First-principles data

r²SCAN gives neutral Zn_Zr in trigonal ZrRh3Zn2 (space group P-3m1) (36-atom cell, from the pure elements) an E_f of 1.48 eV. HSE gives neutral Ta_In in orthorhombic InTaO4 (space group Pnc2) (24-atom cell, from the pure elements) (remark: doubtful: it includes the strain energy of another functional's geometry) an E_f of -0.47 eV. r²SCAN predicts that W_Sc in orthorhombic Sc2Pd5Al (space group Pbam) (1 in 8) has an energy of substitution of 4.58 eV. HSE predicts that Hf3AlC2 MAX phase has a density of states within about 0.4 eV of the Fermi energy of 0.193 states/eV per atom.